Simulation summary

Fe7Pt (space group Cmmm, #65) ((010) biaxial strain, ε = +1%) was studied in GGA-PBEsol, where its cell length a equals 2.881 angstrom, its unit-cell parameter b equals 4.112 angstrom, its lattice parameter c equals 16.06 angstrom, its ρ equals 10.23 g/cm3, its mean NN distance equals 2.430 angstrom and its shortest center-to-vertex distance in the Fe coordination polyhedron equals 2.409 angstrom.
Within GGA-PBEsol, NaVF3 (space group Imma, #74) is found to have a mean atomic volume of 12 Å3/atom.